Relaxed structures from a DFT study of these cases:
- an O vacancy with added 2 H near the interface of Al2O3 on cation-terminated In0.5Ga0.5As(001)
- an O vacancy near the interface of Al2O3 on cation-terminated In0.5Ga0.5As(001)

They can include metastable forms and reference structures, such as a clean host or a free molecule. Learned potentials proposed many of the starting structures, and made any amorphous part.

A periodic cell (Al58As48Ga28H4In28O97), relaxed in r2SCAN:
263
Lattice="11.849 0 0 0 11.7451 0 0.4268 0.5867 31.418" pbc="T T T"
In 6.539 5.629 0.032
In 0.503 0.082 0.124
Ga 9.083 3.104 0.078
O 7.912 10.612 0.118
Ga 2.683 3.301 0.251
In 11.431 6.614 0.307
In 6.151 0.063 0.438
Ga 2.947 9.169 0.895
Ga 8.99 9.283 0.859
As 4.392 4.752 1.517
As 10.255 4.697 1.65
As 7.653 1.814 1.663
As 7.546 7.483 1.754
As 1.705 1.685 1.851
As 1.561 7.48 1.852
As 10.56 10.782 1.909
As 4.455 10.651 2.019
In 0.065 3.244 3.138
In 5.942 3.292 3.092
Ga 9.039 0.389 3.246
Ga 3.122 6.098 3.211
Ga 8.904 6.089 3.249
In 6.03 8.989 3.31
Ga 3.039 0.371 3.418
In 0.106 9.131 3.353
As 7.658 10.574 4.65
As 4.484 1.832 4.737
As 10.329 1.87 4.729
As 1.704 4.662 4.653
As 7.538 4.662 4.704
As 4.354 7.621 4.744
As 10.31 7.591 4.691
As 1.709 10.582 4.811
In 0.118 6.163 6.147
In 6.062 0.29 6.166
In 11.917 0.354 6.191
Ga 3.063 3.256 6.184
Ga 8.948 3.273 6.202
In 6.005 6.18 6.195
Ga 8.984 9.11 6.158
Ga 3.052 9.121 6.25
As 10.34 4.733 7.644
As 7.604 7.678 7.645
As 10.327 10.594 7.629
As 1.691 1.807 7.655
As 7.617 1.787 7.661
As 4.407 4.721 7.659
As 1.669 7.65 7.662
As 4.435 10.608 7.659
Ga 3.055 0.335 9.122
Ga 8.985 0.322 9.119
In 6.029 3.277 9.133
In 11.932 3.266 9.139
Ga 3.053 6.197 9.113
Ga 8.992 6.22 9.113
In 6.015 9.146 9.146
In 11.912 9.136 9.12
As 4.433 1.806 10.581
As 10.343 1.78 10.602
As 1.668 4.78 10.579
As 7.625 4.775 10.593
As 4.42 7.644 10.583
As 10.335 7.673 10.613
As 1.651 10.623 10.573
As 7.616 10.626 10.593
Ga 3.066 3.318 11.99
Ga 3.004 9.111 11.987
In 11.91 0.307 12.12
In 6.07 0.396 12.079
Ga 9.002 3.302 12.051
In 11.958 6.239 12.117
In 6.066 6.261 12.114
Ga 8.946 9.141 12.066
As 1.701 1.88 13.437
As 4.412 10.57 13.362
As 4.416 4.77 13.491
As 7.646 1.896 13.559
As 10.358 4.75 13.554
As 1.679 7.744 13.591
As 7.638 7.736 13.631
As 10.267 10.573 13.569
Ga 3.075 0.321 14.735
Ga 8.957 0.369 15.031
In 12.012 3.317 15.009
In 6 3.36 15.019
Ga 3.112 6.253 14.989
In 5.915 9.226 15.003
Ga 9.018 6.193 15.083
In 11.768 9.056 15.108
As 1.585 10.787 16.198
As 4.486 1.617 16.262
As 10.484 1.738 16.438
As 1.775 4.802 16.465
As 7.565 4.821 16.541
As 4.537 7.623 16.546
As 7.323 10.896 16.488
As 10.291 7.59 16.724
Ga 2.821 9.097 17.397
Ga 3.061 3.015 17.575
Ga 9.069 3.255 17.724
Ga 8.444 9.175 17.828
In 0.459 0.561 18.045
In 6.823 7.011 17.976
H 9.349 11.42 18.108
In 0.313 6.213 18.175
O 1.526 7.939 18.172
In 6.041 0.838 18.328
O 9.803 10.632 18.44
O 8.078 1.911 18.632
O 1.663 2.223 18.606
H 9.921 4.096 18.744
O 4.412 3.297 18.859
O 2.589 10.094 19.063
H 7.735 9.991 19.386
O 4.152 0.727 19.538
O 3.526 5.853 19.581
Al 1.357 8.9 19.613
Al 4.879 4.804 19.654
O 0.764 4.738 19.751
O 6.218 5.999 19.775
O 11.617 9.435 20.005
O 11.777 11.924 20.046
Al 1.225 3.085 20.059
O 5.236 9.98 20.143
Al 10.409 10.751 20.128
Al 3.763 10.844 20.153
Al 8.276 1.696 20.363
O 11.708 7.034 20.433
Al 4.383 2.236 20.527
O 6.542 1.383 20.605
Al 6.813 9.891 20.744
O 11.535 2.619 20.834
O 9.459 0.509 21.017
O 5.394 3.748 21.027
Al 3.155 6.755 20.956
O 2.313 8.27 20.966
O 2.742 3.091 21.107
Al 0.42 5.621 21.212
O 8.64 3.229 21.314
O 9.533 9.622 21.321
Al 6.216 6.746 21.388
O 7.152 8.252 21.396
Al 10.994 8.389 21.36
Al 11.517 0.957 21.672
O 2.973 10.689 21.816
Al 10.356 3.366 21.934
Al 6.935 3.76 21.902
O 2.071 5.711 22.016
O 4.562 6.875 22.012
O 7.22 11.086 22.01
O 4.404 1.16 22.096
Al 6.123 0.774 22.348
O 10.979 4.977 22.264
O 1.316 1.086 22.388
O 6.985 5.477 22.39
Al 2.831 4.129 22.549
O 9.899 7.406 22.471
Al 2.13 9.223 22.488
Al 8.51 8.5 22.571
O 0.328 8.947 22.61
Al 9.052 11.264 22.672
Al 2.92 0.452 22.783
O 10.955 11.377 22.864
O 6.724 2.446 23.027
O 10.958 2.284 23.215
O 4.169 4.687 23.547
Al 10.273 6.072 23.543
O 1.481 3.763 23.669
Al 3.814 6.546 23.736
O 2.919 8.103 23.656
O 8.786 9.831 23.748
O 8.869 0.941 23.818
Al 11.808 10.188 23.837
Al 1.06 2.046 23.863
O 7.63 7.647 23.935
Al 7.26 5.963 24.093
O 1.76 10.298 24.134
O 8.955 5.146 24.247
O 2.814 1.339 24.343
O 6.172 12.116 24.27
Al 7.379 1.631 24.418
O 11.752 6.381 24.489
O 5.282 6.709 24.722
Al 1.136 5.13 24.798
Al 10.259 1.601 24.873
Al 2.418 8.963 25.126
O 12.053 1.357 25.212
Al 4.982 4.669 25.204
O 6.763 4.668 25.185
O 2.676 5.846 25.209
Al 8.233 8.89 25.154
O 11.054 9.545 25.29
O 6.383 9.503 25.376
O 9.521 7.523 25.585
Al 8.531 4.067 25.688
O 10.254 3.309 25.779
Al 11.423 7.767 25.77
Al 6.078 11.195 25.787
Al 3.71 1.454 25.876
O 7.892 2.401 25.862
O 4.587 3.041 25.932
Al 5.424 8.111 25.865
O 3.759 8.686 26.23
O 9.739 12.188 26.249
O 1.03 4.275 26.344
O 1.279 8.266 26.253
O 4.575 11.773 26.477
O 8.607 9.654 26.738
Al 10.293 10.473 26.728
Al 0.738 0.999 26.83
O 4.517 5.347 26.907
Al 2.63 5.052 27.042
O 2.389 1.458 27.097
Al 11.406 3.618 27.114
O 11.157 6.519 27.092
Al 9.392 6.598 27.081
O 6.566 7.428 27.076
O 12.098 11.14 27.109
O 8.679 5.01 27.219
O 6.946 12.001 27.158
Al 8.443 1.242 27.323
Al 2.626 8.046 27.626
Al 4.855 3.64 27.719
O 11.543 2.008 27.868
O 1.931 6.4 27.995
Al 5.579 6.319 28.147
Al 7.625 8.796 28.061
O 3.109 3.76 28.215
O 10.841 9.388 28.219
Al 5.441 12.055 28.327
O 4.919 2.043 28.402
O 8.581 2.643 28.427
O 6.052 9.679 28.44
O 6.218 4.612 28.495
Al 12.123 6.153 28.491
O 8.863 7.419 28.487
O 4.165 7.523 28.465
Al 0.392 10.333 28.639
Al 3.089 1.903 28.743
Al 7.95 4.212 28.71
O 11.739 4.441 28.708
O 1.991 9.473 28.716
O 9.274 12.049 28.808
O 3.729 11.858 29.114
Al 10.68 1.264 29.264
Al 9.994 8.435 29.478
Al 5.206 8.546 29.458
O 8.449 9.485 29.523
O 6.224 7.112 29.744
O 11.444 7.148 29.708
Al 3.049 10.446 29.784
Al 8.107 11.152 29.782
O 11.803 11.668 29.768
O 6.54 11.999 29.807
O 1.714 2.067 29.899
Al 0.642 3.48 30.034
O 8.323 4.727 30.415
O 10.883 2.607 30.543
O 4.209 9.368 30.616
H 4.132 3.217 30.69
O 1.503 4.606 31.053
O 10.467 8.809 31.186
O 2.179 10.769 31.271

A periodic cell (Al58As48Ga28H4In28O97, charge +1, net moment 1 μB), relaxed in r2SCAN:
263
Lattice="11.849 0 0 0 11.7451 0 0.4268 0.5867 31.418" pbc="T T T"
In 6.532 5.643 0.025
In 0.508 0.098 0.104
Ga 9.081 3.114 0.076
Ga 2.691 3.294 0.246
O 7.867 10.594 0.166
In 11.428 6.617 0.298
In 6.122 0.071 0.465
Ga 2.938 9.157 0.883
Ga 8.976 9.279 0.875
As 4.405 4.736 1.52
As 10.269 4.69 1.648
As 7.665 1.801 1.664
As 1.726 1.662 1.85
As 1.571 7.454 1.842
As 7.555 7.457 1.765
As 10.572 10.771 1.899
As 4.449 10.619 2.032
In 0.076 3.219 3.114
In 5.955 3.269 3.081
Ga 9.049 0.363 3.235
Ga 3.133 6.07 3.2
Ga 8.917 6.055 3.246
In 6.036 8.957 3.301
In 0.115 9.107 3.328
Ga 3.041 0.336 3.421
As 1.727 4.615 4.639
As 7.682 10.526 4.636
As 4.507 1.79 4.726
As 10.353 1.833 4.716
As 7.563 4.613 4.701
As 4.375 7.577 4.74
As 10.339 7.55 4.674
As 1.725 10.529 4.809
In 6.085 0.237 6.143
In 0.142 6.113 6.126
Ga 9.011 9.052 6.14
In 0.083 0.305 6.172
Ga 3.084 3.203 6.17
Ga 8.971 3.217 6.195
In 6.026 6.127 6.181
Ga 3.075 9.064 6.245
As 1.727 1.732 7.637
As 7.654 1.707 7.646
As 4.44 4.655 7.642
As 10.381 4.668 7.625
As 7.646 7.603 7.625
As 4.476 10.541 7.642
As 10.366 10.52 7.609
As 1.706 7.574 7.651
Ga 9.019 0.226 9.101
Ga 3.095 0.259 9.109
In 6.055 3.192 9.107
In 11.97 3.195 9.118
Ga 3.09 6.117 9.108
Ga 9.028 6.136 9.099
In 6.057 9.065 9.122
In 11.957 9.066 9.105
As 4.47 1.721 10.567
As 10.404 1.667 10.559
As 1.722 4.68 10.568
As 7.669 4.663 10.559
As 4.484 7.549 10.561
As 10.391 7.581 10.582
As 1.724 10.522 10.558
As 7.654 10.53 10.579
Ga 3.111 3.221 12.008
Ga 9.036 3.152 11.997
Ga 3.091 9.015 11.988
Ga 8.998 9.031 12.038
In 11.992 0.225 12.095
In 6.093 0.292 12.069
In 6.108 6.135 12.094
In 12.012 6.148 12.097
As 4.476 10.467 13.396
As 1.771 1.771 13.465
As 7.684 1.77 13.533
As 4.488 4.639 13.505
As 10.423 4.575 13.45
As 10.354 10.465 13.498
As 1.792 7.609 13.557
As 7.697 7.6 13.577
Ga 3.13 11.95 14.801
Ga 9.049 5.96 14.947
In 12.047 3.217 15.016
Ga 3.202 6.129 15.019
In 11.897 8.973 15.013
In 6.032 9.117 15.006
Ga 9.014 11.961 14.968
In 6.048 3.201 15.061
As 1.596 10.707 16.249
As 4.569 1.454 16.363
As 10.432 1.666 16.373
As 10.518 7.256 16.438
As 1.853 4.66 16.471
As 7.599 4.727 16.516
As 7.549 10.685 16.471
As 4.621 7.539 16.55
Ga 8.838 8.762 17.404
Ga 2.909 9.026 17.397
Ga 3.097 2.867 17.668
Ga 9.042 3.146 17.752
In 0.339 0.57 18.002
In 6.94 6.948 17.971
In 0.476 6.122 18.213
O 1.565 7.918 18.165
H 9.925 9.593 18.332
In 6.01 0.716 18.556
O 8.006 1.9 18.705
O 1.61 2.144 18.657
H 9.965 3.965 18.719
H 8.051 10.861 18.653
O 4.415 3.336 18.902
O 2.761 10.008 19.073
O 4.021 0.838 19.589
O 3.49 5.899 19.582
Al 1.422 8.898 19.601
O 8.282 10.824 19.604
Al 4.859 4.868 19.674
O 0.763 4.676 19.79
O 6.196 6.09 19.773
O 11.227 11.877 19.824
Al 10.165 10.427 19.874
O 5.536 10.455 19.869
O 11.69 9.442 19.993
Al 1.203 3.018 20.126
Al 3.841 10.915 20.14
O 11.734 7.006 20.426
Al 8.209 1.781 20.456
Al 4.395 2.298 20.599
O 6.447 1.494 20.68
Al 7.002 10.148 20.748
O 11.49 2.559 20.849
Al 3.133 6.757 20.991
O 2.312 8.278 20.987
O 5.354 3.854 21.079
O 2.722 3.094 21.152
Al 0.405 5.588 21.236
O 8.567 3.38 21.308
O 7.124 8.435 21.336
O 9.57 9.499 21.276
O 9.387 0.852 21.392
Al 6.216 6.879 21.384
Al 11.045 8.366 21.372
Al 11.295 0.854 21.566
O 3.056 10.686 21.79
Al 6.905 3.88 21.947
Al 10.294 3.33 21.95
O 2.059 5.713 22.036
O 4.557 6.94 22.01
O 7.214 11.233 22.129
O 4.365 1.209 22.153
O 1.196 1.012 22.305
O 10.951 4.951 22.257
O 6.969 5.606 22.392
Al 6.082 0.889 22.46
O 9.915 7.407 22.493
Al 2.141 9.251 22.494
Al 2.818 4.137 22.591
Al 8.545 8.551 22.55
O 0.341 8.982 22.613
Al 2.847 0.467 22.757
O 10.882 11.401 22.929
Al 9.001 11.471 22.855
O 6.706 2.561 23.091
O 10.916 2.37 23.308
Al 10.264 6.053 23.537
O 4.168 4.73 23.556
O 1.455 3.761 23.675
O 2.913 8.133 23.668
O 8.783 9.899 23.732
Al 0.921 2.045 23.781
Al 3.817 6.586 23.758
Al 11.793 10.22 23.84
O 7.624 7.728 23.901
O 8.801 1.06 24.034
Al 7.223 6.052 24.111
O 1.764 10.341 24.106
O 6.117 0.495 24.341
O 2.734 1.35 24.308
O 8.921 5.2 24.275
Al 7.294 1.781 24.545
O 11.735 6.383 24.49
O 5.291 6.782 24.721
Al 1.122 5.133 24.806
Al 10.247 1.687 24.968
Al 2.408 9.011 25.127
Al 8.23 8.952 25.143
O 12.031 1.393 25.23
Al 4.963 4.675 25.209
O 6.736 4.721 25.176
O 2.667 5.859 25.212
O 11.047 9.579 25.297
O 6.377 9.568 25.38
O 9.498 7.574 25.595
Al 8.501 4.141 25.726
Al 3.662 1.466 25.836
O 10.216 3.368 25.845
Al 11.408 7.791 25.757
Al 6.059 11.25 25.819
O 4.568 3.046 25.922
Al 5.419 8.175 25.877
O 7.809 2.511 26.012
O 1.269 8.294 26.241
O 3.748 8.738 26.231
O 9.745 0.508 26.347
O 1.015 4.31 26.367
O 4.544 11.808 26.493
O 8.601 9.707 26.739
Al 10.292 10.516 26.744
Al 0.728 1.038 26.838
O 4.518 5.363 26.9
Al 2.622 5.08 27.046
O 2.38 1.493 27.097
Al 9.378 6.648 27.087
O 11.142 6.554 27.091
O 6.566 7.469 27.072
O 12.107 11.169 27.109
Al 11.399 3.66 27.151
O 6.927 12.047 27.196
O 8.651 5.07 27.252
Al 8.426 1.29 27.394
Al 2.619 8.077 27.618
Al 4.851 3.658 27.719
O 11.553 2.05 27.898
O 1.927 6.434 27.994
Al 5.583 6.339 28.133
Al 7.629 8.841 28.061
O 3.105 3.791 28.22
O 10.829 9.437 28.236
Al 5.42 12.091 28.349
O 4.914 2.077 28.43
O 4.167 7.547 28.444
O 6.049 9.706 28.445
O 8.658 2.688 28.512
O 6.218 4.629 28.496
Al 12.118 6.194 28.483
O 8.859 7.463 28.496
Al 0.39 10.373 28.642
Al 3.081 1.932 28.738
Al 7.954 4.244 28.732
O 11.738 4.487 28.739
O 1.983 9.498 28.714
O 9.24 12.082 28.876
O 3.712 11.886 29.128
Al 10.647 1.316 29.275
Al 5.203 8.562 29.449
Al 9.989 8.472 29.486
O 8.439 9.511 29.542
O 6.211 7.123 29.745
O 11.449 7.19 29.704
Al 3.044 10.462 29.781
Al 8.08 11.167 29.824
O 11.791 11.711 29.767
O 6.513 12.018 29.84
O 1.725 2.102 29.916
Al 0.646 3.51 30.048
O 8.313 4.758 30.443
O 10.893 2.637 30.572
O 4.204 9.38 30.609
H 4.152 3.227 30.694
O 1.509 4.616 31.091
O 10.455 8.81 31.204
O 2.168 10.767 31.274

A periodic cell (Al58As48Ga28H4In28O97, charge +4), relaxed in r2SCAN:
263
Lattice="11.849 0 0 0 11.7451 0 0.4268 0.5867 31.418" pbc="T T T"
In 0.498 0.077 0.13
Ga 9.087 3.114 0.114
In 6.546 5.63 0.053
O 7.937 10.612 0.161
Ga 2.682 3.312 0.254
In 11.448 6.587 0.317
In 6.161 0.041 0.488
Ga 2.93 9.15 0.888
Ga 9.011 9.27 0.89
As 4.384 4.75 1.508
As 7.648 1.813 1.671
As 10.247 4.699 1.667
As 1.695 1.686 1.841
As 7.541 7.481 1.757
As 1.553 7.466 1.854
As 10.566 10.785 1.923
As 4.428 10.634 2.017
In 0.044 3.224 3.126
In 5.916 3.273 3.072
Ga 9.023 0.382 3.234
Ga 3.103 6.082 3.194
Ga 8.879 6.078 3.247
In 6.001 8.968 3.293
In 0.093 9.112 3.342
Ga 3.014 0.36 3.402
As 1.676 4.65 4.634
As 7.629 10.56 4.623
As 4.454 1.822 4.722
As 10.299 1.863 4.718
As 7.504 4.643 4.685
As 4.32 7.608 4.726
As 10.281 7.586 4.68
As 1.684 10.57 4.796
In 6.025 0.265 6.117
In 11.876 0.332 6.143
Ga 3.023 3.241 6.145
In 5.954 6.148 6.143
In 11.929 6.143 6.104
Ga 8.944 9.099 6.119
Ga 8.905 3.257 6.166
Ga 3.018 9.102 6.214
As 1.644 1.788 7.613
As 7.567 1.767 7.628
As 4.352 4.71 7.635
As 10.291 4.721 7.61
As 1.627 7.63 7.628
As 7.545 7.652 7.589
As 4.392 10.594 7.628
As 10.282 10.587 7.6
Ga 3 0.32 9.049
Ga 8.918 6.203 9.027
In 11.869 9.119 9.048
Ga 8.931 0.308 9.059
In 5.961 3.243 9.063
In 11.88 3.242 9.064
Ga 2.987 6.173 9.064
In 5.95 9.095 9.069
As 4.35 1.795 10.538
As 1.6 4.749 10.542
As 7.55 4.752 10.531
As 10.263 7.655 10.524
As 1.599 10.616 10.521
As 7.554 10.578 10.515
As 10.288 1.777 10.561
As 4.336 7.631 10.557
In 5.968 0.314 11.938
Ga 2.97 3.279 11.939
Ga 2.925 9.111 11.925
Ga 8.905 9.124 11.948
In 11.868 0.306 12.034
Ga 8.931 3.301 11.954
In 5.954 6.192 12.02
In 11.833 6.194 11.993
As 7.597 1.791 13.399
As 1.607 1.87 13.443
As 4.321 10.564 13.351
As 4.315 4.723 13.472
As 10.26 4.746 13.525
As 7.58 7.686 13.5
As 1.486 7.755 13.481
As 10.217 10.553 13.491
Ga 2.974 0.304 14.718
In 5.922 3.142 14.823
Ga 2.858 6.234 14.779
In 5.99 9.243 14.827
Ga 8.95 0.37 14.888
In 11.852 3.276 14.975
Ga 8.907 6.231 14.976
In 11.67 9.082 15.069
As 4.303 7.742 16.193
As 1.474 10.808 16.223
As 4.396 1.565 16.276
As 7.592 4.596 16.319
As 1.585 4.851 16.393
As 7.327 10.902 16.4
As 10.373 1.681 16.479
As 10.178 7.559 16.794
In 5.471 5.713 17.145
Ga 3.015 3.149 17.428
Ga 2.742 9.143 17.374
Ga 8.761 9.423 17.548
Ga 8.917 3.092 17.797
In 0.443 0.672 18.071
O 4.615 3.991 18.191
O 1.492 8.002 18.201
In 5.983 0.69 18.26
In 0.343 6.243 18.295
O 1.764 2.275 18.618
O 7.838 1.858 18.766
H 9.645 4.005 18.852
O 2.726 10.094 19.086
O 8.608 10.185 19.308
O 4.211 0.853 19.628
H 7.151 5.537 19.627
Al 1.35 9.008 19.614
O 3.653 5.966 19.681
O 0.9 4.733 19.822
Al 4.802 4.725 19.753
O 6.293 5.942 19.827
O 5.61 10.342 19.807
O 11.511 9.417 19.93
O 11.593 11.886 20
Al 1.357 3.074 20.119
Al 3.93 10.883 20.135
Al 10.217 10.705 20.207
H 7.955 7.904 20.376
Al 8.196 1.654 20.483
O 11.72 6.993 20.46
Al 7.178 10.146 20.501
O 11.633 2.59 20.837
O 6.519 1.324 20.928
Al 4.598 1.993 20.928
O 5.48 3.615 20.931
O 2.271 8.272 20.943
Al 3.167 6.808 21.05
O 9.382 0.468 21.097
O 2.933 3.096 21.14
O 7.345 8.214 21.068
Al 0.466 5.597 21.273
O 8.642 3.185 21.389
Al 11.06 8.37 21.394
Al 6.243 6.742 21.526
O 9.618 9.588 21.519
Al 11.57 0.929 21.694
O 3.12 10.6 21.768
Al 10.408 3.32 21.944
Al 6.954 3.669 22.029
O 4.619 6.988 22.046
O 2.123 5.718 22.065
O 7.298 10.929 22.071
O 10.999 4.941 22.274
O 4.454 0.923 22.35
O 1.387 1.004 22.388
O 6.977 5.42 22.407
O 9.954 7.377 22.493
Al 2.189 9.209 22.466
Al 6.198 0.596 22.596
Al 2.875 4.131 22.614
O 0.391 9.001 22.601
Al 8.672 8.573 22.697
Al 9.105 11.302 22.825
O 10.981 11.39 22.907
Al 2.889 11.969 22.974
O 11.027 2.234 23.195
O 6.644 2.452 23.215
O 4.25 4.704 23.538
Al 10.298 6.033 23.571
O 1.509 3.742 23.672
O 7.559 7.682 23.738
O 2.939 8.111 23.653
Al 3.83 6.553 23.843
O 8.881 1.028 23.852
Al 1.116 2.008 23.881
O 8.837 9.868 23.892
Al 11.865 10.219 23.865
Al 7.26 5.991 24.136
O 1.888 10.389 24.054
O 8.946 5.159 24.245
O 2.809 1.315 24.406
O 6.332 12.011 24.381
O 11.776 6.372 24.488
Al 7.395 1.649 24.569
O 5.341 6.731 24.743
Al 1.158 5.118 24.823
Al 10.303 1.62 24.92
Al 2.477 9.007 25.123
O 12.083 1.342 25.228
Al 5.026 4.611 25.236
O 6.795 4.672 25.205
O 2.707 5.844 25.184
Al 8.2 8.895 25.232
O 11.103 9.538 25.285
O 6.411 9.455 25.412
O 9.451 7.507 25.546
O 10.292 3.331 25.746
Al 8.561 4.082 25.721
Al 11.46 7.78 25.766
Al 3.719 1.431 25.944
O 4.625 3.001 25.942
Al 6.12 11.132 25.915
O 7.911 2.436 25.984
Al 5.44 8.092 25.959
O 1.32 8.289 26.201
O 3.789 8.712 26.224
O 9.744 12.19 26.255
O 1.062 4.275 26.359
O 4.585 11.736 26.48
O 8.627 9.656 26.785
Al 10.311 10.483 26.771
Al 0.75 1.005 26.873
O 4.545 5.324 26.899
O 2.402 1.458 27.148
Al 11.419 3.629 27.131
Al 2.657 5.045 27.092
Al 9.394 6.618 27.092
O 11.163 6.569 27.076
O 6.64 7.38 27.076
O 12.112 11.136 27.108
O 8.739 5.004 27.243
O 6.962 12.014 27.224
Al 8.478 1.233 27.396
Al 2.643 8.062 27.629
Al 4.89 3.624 27.747
O 11.532 2.019 27.864
O 1.935 6.421 27.97
Al 7.659 8.779 28.121
O 3.148 3.764 28.239
Al 5.634 6.289 28.16
O 10.857 9.397 28.238
O 4.937 2.034 28.422
O 4.207 7.509 28.406
O 6.062 9.642 28.405
Al 5.461 12.061 28.406
O 8.713 2.639 28.496
O 6.274 4.583 28.477
Al 12.128 6.175 28.49
O 8.895 7.422 28.51
Al 8.011 4.198 28.747
O 11.753 4.463 28.703
O 2.007 9.482 28.693
Al 0.401 10.355 28.665
Al 3.103 1.911 28.799
O 9.291 12.018 28.82
O 3.749 11.862 29.149
Al 10.652 1.314 29.285
Al 10.025 8.437 29.514
Al 5.212 8.527 29.453
O 8.46 9.473 29.57
O 6.239 7.099 29.738
O 11.464 7.161 29.711
Al 3.056 10.441 29.789
Al 8.137 11.143 29.835
O 11.801 11.706 29.759
O 1.707 2.09 29.91
O 6.561 11.972 29.851
Al 0.639 3.504 30.06
O 8.335 4.736 30.439
O 10.889 2.638 30.566
O 4.205 9.344 30.6
H 4.112 3.201 30.686
O 1.51 4.642 31.053
O 10.493 8.803 31.214
O 2.159 10.748 31.257
